Simulation summary

With r²SCAN, we obtain for CeCuSTe (No. 14) an E<sub>form</sub> of -1.44 eV atom⁻¹.
With r²SCAN, we obtain for AuBa<sub>6</sub>PdRh<sub>2</sub> (No. 146) a stiffness coefficient c<sub>11</sub> of 37.1 GPa, a stiffness coefficient c<sub>12</sub> of 21.2 GPa, a stiffness coefficient c<sub>13</sub> of 20.3 GPa, a stiffness coefficient c<sub>33</sub> of 32.4 GPa, a stiffness coefficient c<sub>44</sub> of 10.9 GPa and a stiffness coefficient c<sub>14</sub> of -0.8 GPa.
With HSE06, we obtain for Cs<sub>2</sub>F<sub>5</sub>MgRb (No. 71) a computed energy gap of 7.66 eV.
With r2SCAN+U, we obtain for Na4CrSbO6 (C2) an E<sub>form</sub> of -2.03 eV atom⁻¹.